Pb2SnZnS4 [Pm] was studied in r2SCAN meta-GGA, where its formation energy from the elements equals -0.59 eV per atom.
Within r2SCAN meta-GGA, orthorhombic Zn2AlNO2 [Cmc21] is found to have a formation energy from the elements of -1.73 eV per atom.
orthorhombic Ca4Pd4AlCd [Pmmm] was studied in PET-OMat-S (machine-learned potential), where its formation energy from the elements equals -0.70 eV per atom.
Within r2SCAN meta-GGA, orthorhombic TcPt3O6 [Cmmm] is found to have a formation energy from the elements of -0.64 eV per atom.